DFT results

crystal & symmetry & method & remark & top optical phonon [cm-1] \\
\hline
Al$_2$CaS$_4$ & I4/m & PET-MAD-S 1.6 (machine-learned potential) & without LO-TO splitting & 522 \\
Fe$_3$Co$_{13}$ & Amm2 & MACE-MPA-0 (machine-learned potential) & without LO-TO splitting & 229 \\
NbCs$_3$O$_4$ & I-42m & PBEsol & without LO-TO splitting & 798 \\
Ga$_4$GeSb$_2$Se & I-42m & vdW-DF2 & without LO-TO splitting & 224 \\
AlV$_2$B$_2$ & Cmmm & MACE-MPA-0 (machine-learned potential) & without LO-TO splitting & 826 \\
Ta$_2$Ca$_3$O$_3$Se$_4$ & P6$_3$ & SevenNet-l3i5 (machine-learned potential) & without LO-TO splitting & 747 \\
Mo$_6$TaZr & Amm2 & PBEsol & without LO-TO splitting & 276 \\
HfNiSi2 & Cmcm & PBEsol & without LO-TO splitting & 514 \\